Computed values

gadolinium-doped wurtzite AlN (16.7% of cation sites), (0001) film at +2% biaxial strain, one quasi-random Al40Gd8N48 cell
functional: DFT (PBEsol)
remark: not checked against measurements
ε_⊥^S (static, E ⊥ c): 10.26
κ_33 (static, fixed strain): 12.86

wurtzite-structure ZnO with 4.17% cation-site occupancy by scandium and 2.08% charge-compensating metal-site vacancies, stress-free, one quasi-random Zn45Sc2O48 cell
functional: r²SCAN+rVV10
remark: not checked against measurements
ε_⊥^S (static, E ⊥ c): 8.70
κ_33 (static, fixed strain): 11.35

wurtzite Zn0.67Mg0.33O in which Na replaces 4.17% of the cations and 2.08% of the O sites are left vacant for charge compensation, stress-free, one quasi-random Zn30Mg16Na2O47 cell
functional: r²SCAN+rVV10
remark: not checked against measurements
ε_⊥^S (static, E ⊥ c): 7.10
κ_33 (static, fixed strain): 8.41

wurtzite AlN, (0001) film at 0% biaxial strain
functional: DFT-LDA
remark: not checked against measurements
ε_⊥^S (static, E ⊥ c): 8.05
κ_33 (static, fixed strain): 9.53

lutetium-doped wurtzite Al0.83Sc0.17N (2.08% of cation sites), stress-free, one quasi-random Al39Sc8LuN48 cell
functional: r²SCAN+rVV10
ε_⊥^S (static, E ⊥ c): 8.72
κ_33 (static, fixed strain): 10.96

GaN (wurtzite), Zn content 33.3% and Ta content 16.7% of cation sites, stress-free, one quasi-random Ga24Zn16Ta8N48 cell
functional: r²SCAN+rVV10
remark: not checked against measurements
ε_⊥^S (static, E ⊥ c): 11.45
κ_33 (static, fixed strain): 14.11

wurtzite-structure Al0.75Sc0.25N with 6.25% cation-site occupancy by silicon and 2.08% charge-compensating metal-site vacancies, (0001) film at 0% biaxial strain, one quasi-random Al32Sc12Si3N48 cell
functional: DFT (PBEsol)
remark: not checked against measurements
ε_⊥^S (static, E ⊥ c): 9.82
κ_33 (static, fixed strain): 13.14

yttrium-doped wurtzite Al0.75Sc0.25N (16.7% of cation sites), (0001) film at +3% biaxial strain, one quasi-random Al28Sc12Y8N48 cell
functional: DFT (PBEsol)
remark: not checked against measurements
ε_⊥^S (static, E ⊥ c): 11.47
κ_33 (static, fixed strain): 19.65

GaN (wurtzite), Sr content 8.33% and Ge content 8.33% of cation sites, stress-free, one quasi-random Ga40Sr4Ge4N48 cell
functional: hybrid DFT (HSE06)
remark: not checked against measurements
ε_⊥^S (static, E ⊥ c): 10.07
κ_33 (static, fixed strain): 11.35

hexagonal wurtzite GaN, (0001) film at +1% biaxial strain
functional: DFT-LDA
remark: not checked against measurements
ε_⊥^S (static, E ⊥ c): 10.01
κ_33 (static, fixed strain): 10.83

dysprosium-doped wurtzite AlN (8.33% of cation sites), stress-free, one quasi-random Al44Dy4N48 cell
functional: DFT-LDA
ε_⊥^S (static, E ⊥ c): 8.76
κ_33 (static, fixed strain): 10.61

wurtzite AlN with In on 4.17% of the cation sites and Y on 4.17% of the cation sites, stress-free, one quasi-random Al44In2Y2N48 cell
functional: hybrid DFT (HSE06)
ε_⊥^S (static, E ⊥ c): 8.19
κ_33 (static, fixed strain): 9.78